Simulation summary

| compound | symmetry | theory | volume [Å³ per atom] |
|---|---|---|---|
| Mg2HfIn | C2/m | SevenNet-0 (machine-learned potential) | 21 |